First-principles data

crystal & symmetry & case & theory & average local moment magnitude [μ_B] & max. abs. site magnetic moment [μ_B] \\
\hline
ruthenium & No. 194 & randomly distributed Mn_Ru substitutional defects, c = 3.1/100 per lattice site, FM starting guess & DFT (PBEsol) & 0.01 & 0.46 \\